Q: What does DFT-PBEsol give for a Cu-on-Co substitution (Cu_Co) in CaCo2As2 (#139) (10% Cu)?
A: The lattice constant a is 3.981 Å, the lattice constant c is 10.08 Å, the mean distance from the doped site to its 4 nearest neighbours is 2.376 Å and the change in volume per atom is 0.789 %.

Task: estimate the DFT-PBEsol result for a CoMnCTe(100) slab (#31) (4.4 Å film).
Answer: work function 4.67 eV

Task: estimate the hybrid DFT (HSE06) result for a (110) slab of zinc selenide (ZnSe) (8.1 Å film).
Answer: ionization potential 6.38 eV
When the (110) surface of ZnSe (F-43m) is measured, the ionisation energy is 6.82 eV ((110) face, photothreshold).

Q: What does DFT-PBEsol give for a neutral O interstitial (O_i) in ZrNbCN (#123) (32-atom cell, from the pure elements)?
A: The formation energy is 1.01 eV.

Task: estimate the DFT-PBEsol result for a Ni2In3(10-10) slab (#164) (11.3 Å film).
Answer: surface energy 1.45 J/m2

Q: What does DFT-PBEsol give for a wurtzite indium antimonide(10-10) slab (#186) (12.0 Å film)?
A: The electron affinity is 3.99 eV.
Experiment gives InSb (zincblende, F-43m) an electron affinity of 4.6 eV (300 K).

Task: estimate the DFT-PBEsol result for Bi substituting for Pb in PbCdS2 (Pmn21) (25% Bi).
Answer: lattice constant a 3.864 Å, lattice constant b 7.118 Å, lattice constant c 6.802 Å, mean distance from the doped site to its 6 nearest neighbours 2.862 Å and change in volume per atom -1.007 %

Q: What does DFT-PBEsol give for cotunnite-type barium hydride?
A: The calculated widest gap near the Fermi level is 2.513 eV and the calculated gap between filled and empty levels is 2.513 eV.

Q: What does r²SCAN+D3(BJ)-ATM give for a CuZr2(110) slab (#12) (9.0 Å film) (remark: doubtful: it includes the strain energy of another functional's geometry)?
A: The surface energy is 2.06 J/m2.

Task: estimate the DFT-PBE result for Ba2YTi3O8 (#123).
Answer: lattice constant a 3.992 Å and lattice constant c 11.55 Å

Task: estimate the DFT-PBE result for a (11-20) slab of yttrium scandate (YScO3) (#156) (5.3 Å film).
Answer: surface energy 1.31 J/m2

Q: What does DFT-PBEsol give for La2Ni4SiGe3 (#38)?
A: The volume is 16.6 Å³/atom.

Q: What does optB88-vdW give for ordered AlSe0.5S0.5 (#186)?
A: The calculated smallest direct gap is 2.249 eV.

Task: estimate the PBE+D3(BJ) result for ordered BiBr1.5I1.5 (#8).
Answer: electron effective mass 0.45 m_e

Q: What does DFT-PBEsol give for TaNb3N4O4 (P1)?
A: The mean distance from Nb to its 7 nearest neighbours is 2.087 Å.

Task: estimate the DFT (LDA) result for a (10-10) slab of indium nitride (InN) (12.2 Å film).
Answer: electron affinity 5.17 eV
When InN (P63mc) is measured, the electron affinity is 5.7 eV.

Task: estimate the PBE+D3(BJ) result for a neutral vacant Te site (Va_Te) in platinum ditelluride (PtTe2) (#164) (27-atom cell, Te-rich).
Answer: formation energy 2.25 eV

Q: What does DFT (LDA) give for a neutral vacant W site (Va_W) in NbWO4 (#65) (24-atom cell, from the pure elements)?
A: The formation energy is 1.79 eV.

Q: What does MACE-MPA-0 (machine-learned potential) give for TaTiNb2O8 (#47)?
A: The bulk modulus is 210 GPa.

Task: estimate the PBE0 result for CaMg7Si4 (#215) (remark: doubtful: it includes the strain energy of another functional's geometry).
Answer: energy of mixing from Mg2Si and Ca2Si in the Fm-3m structure 15.94 meV/atom

Q: What does DFT (LDA) give for a TiTaSi4(100) slab (#51) (7.1 Å film)?
A: The calculated band gap is 0.00 eV.

Q: What does vdW-DF2 give for the (11-20) surface of MgSnSSe (R3m) (7.8 Å film) (remark: doubtful: it includes the strain energy of another functional's geometry)?
A: The surface energy is 0.24 J/m2.

Q: What does PBE0@PBE give for an anatase hafnium oxide(100) slab (7.9 Å film)?
A: The calculated smallest direct gap is 7.183 eV.
Measurements on bulk HfO2 (phase not stated) find a smallest direct gap of 5.9 eV.

Q: What does PBE0@PBE give for the (10-10) surface of 4H-SiC (P63mc) (10.7 Å film, hydrogen-capped)?
A: The ionization potential is 5.94 eV.

Task: estimate the PET-OMat-S+D3(BJ) (machine-learned potential) result for a sheet of Hf2ZrS5Se (Cm) (1 layer).
Answer: formation energy -1.54 eV/atom

Q: What does DFT (r2SCAN) give for Cd4HgSe5 (Imm2)?
A: The volume is 29.1 Å³/atom.

Q: What does SevenNet-0 (machine-learned potential) give for InAl3O6 (Cm)?
A: The elastic Debye temperature is 584.2 K.

Task: estimate the DFT-PBEsol result for an ordered Zr0.5Ti0.5Si(100) slab (#31) (7.4 Å film).
Answer: work function 3.77 eV

Task: estimate the DFT (r2SCAN) result for potassium metaantimonate (KSbO3) (#148).
Answer: calculated band gap 3.54 eV

Q: What does optB86b-vdW give for a (001)-cut slab of indium (In) (about 7 Å thick, with Fe for the outermost In)?
A: The calculated band gap is 0.00 eV.

Q: What does PBE+D3(BJ) give for a 2D slab of HfSnSe3Te (#8) (2 layers)?
A: The cleavage energy is 0.39 J/m2.

Task: estimate the PW91 result for a hexagonal close-packed lead(0001) slab (8.7 Å film) (remark: doubtful: it includes the strain energy of another functional's geometry).
Answer: surface energy 0.31 J/m2
Experiment gives Pb (fcc, Fm-3m) a mean surface energy of 0.61 J/m² (best value, extrapolated to 0 K).